DFT results

At the r2SCAN+rVV10 with HSE06 band edges level, cubic HfN(100) on tetragonal Th2N2Te(101) (remark: this method failed a lab check: a barrier's change between two metals on one substrate) shows a barrier height ΦBn of 0.32 eV and a barrier height ΦBp of 1.73 eV.